Computed values

| Formula | Case | Theory | Remark | ¹⁷O Fermi contact term [MHz] | Smallest-magnitude ¹⁷O A-tensor principal component [MHz] | Oxygen-17 principal hyperfine parameter A of intermediate magnitude [MHz] | ¹⁷O hyperfine tensor eigenvalue of greatest magnitude [MHz] |
|---|---|---|---|---|---|---|---|
| a-InGaZnO₄ at a low density of 4.75 g/cm³ | O atom (neighbours Zn at 1.88 Å (which has 3 O), Zn at 1.92 Å (4 O), In at 2.08 Å (6 O); 2.48 Å from the defect) with the most spin in its sphere at interstitial H (charge 0; as H on metal; nearest metals Zn at 1.6 Å, In at 2.1 Å, Zn at 3.2 Å, In at 3.5 Å and Ga at 3.6 Å) | r2SCAN meta-GGA | a learned potential made the glass; the structure isn't a minimum in HSE06; this form is never the stable one in HSE06 | -38.0 | -6.0 | -7.0 | -100 |